[r2SCAN on r2SCAN+rVV10 geometries] OH-terminated amorphous SiO2 (4.1 OH nm⁻²), surface O atom (bonded to H and Si, and to Si of the adsorbate; donating an H bond to O; 0.1 Å below the adsorbate-free surface's top heavy atom) beside intact adsorbed SiF2, 0.69 nm⁻² coverage (remark: one small patch, and a learned potential made the glass; the surface is metastable, as it has a lower form; at best metastable, as a reacted form is lower): Bader atomic charge q(O) in the electronic ground state = -1.55 e, Q_Bader of O (final state, incl. core-hole charge) = -0.93 e
[r2SCAN] monoclinic ZrO2 (space group P21/c), Sr on Zr's site, charge -2: Bader charge of one O atom 2.3 Å from the defect center (lower value of the 2 types at that distance) = -1.35 e, average Bader charge of 2 O atoms 2.3 Å from the defect center (higher-valued of 2 types at that distance) = -1.29 e, mean net Bader charge of 2 oxygen atoms located 2.4 Å from the center of the defect (algebraically lower of 2 site types there) = -1.35 e, Bader charge of one O atom 2.4 Å from the defect center (higher value of the 2 types at that distance) = -1.29 e, Bader charge on a single O atom at 2.5 Å from the defect centre = -1.36 e, Zr Bader charge (mean of 2 atoms, 3.4 Å from defect centre) = 2.65 e
[r2SCAN] monoclinic HfO2 (space group P21/c), interstitial H next to interstitial O, charge -1, atom: O with 1 H at 0.97 Å, 3 Hf at 2.17 to 2.37 Å and 6 O at 2.29 to 2.61 Å, part of the defect: ground-state q_Bader(O) = -1.30 e
[r2SCAN on r2SCAN+rVV10 geometries] hydroxylated (0001) surface of α-Al2O3 with a bridging OH density of 15.3 nm⁻², surface O atom (bonded to H and 2 Al, and to Zr of the adsorbate; donating 2 H bonds to O; level with the adsorbate-free surface's top heavy atom; one of 3 alike) beside intact adsorbed ZrI4, 0.73 nm⁻² coverage: Bader atomic charge q(O) in the electronic ground state = -1.48 e, Q_Bader of O (final state, incl. core-hole charge) = -0.95 e, full span of initial-state O 1s XPS shifts within the set of like atoms (highest − lowest) = 0.18 eV
[r2SCAN] InGaZnO4 (space group P2/m), N on O's site next to Si on Ga's site, Ga and Zn ordered in rows, charge 0, on the O site with 2 Ga at 1.90 Å and 2 Zn at 1.99 to 2.34 Å: Bader charge on a single O atom at 3.2 Å from the defect centre = -1.30 e, Bader charge on a single O atom at 3.3 Å from the defect centre = -1.28 e, Bader charge on a single Zn atom at 3.4 Å from the defect centre = 1.34 e, O Bader charge (mean of 2 atoms, 3.4 Å from defect centre) = -1.31 e, Bader charge on a single O atom at 3.6 Å from the defect centre = -1.31 e, Bader charge on a single Ga atom at 4.0 Å from the defect centre = 1.93 e